extra hydrogen atom in an interstitial position near the boundary between Al$_2$O$_3$ (amorphous) and In$_2$O$_3$(001) (bixbyite), 4.9 Å into the amorphous Al2O3 from interface 2, bonded to 1 O at charge +1, bonded to 2 Al at charge -1 / TASK (remark: one site in one model; a metastable level in HSE06; the same calculation in HSE06 missed its lab check) / position of the 0/-1 defect level above the bixbyite In$_2$O$_3$ valence band maximum: 1.64 eV